- NiPt2Pd (P4/mmm): r2SCAN formation enthalpy -0.13 eV per atom